First-principles data

At the HSE level, HfSn$_{3}$S$_{7}$Se [P3m1] shows a calculated lowest direct bandgap of 2.077 eV and a m$_{h}$* (harmonic average over directions) of 0.519 m₀.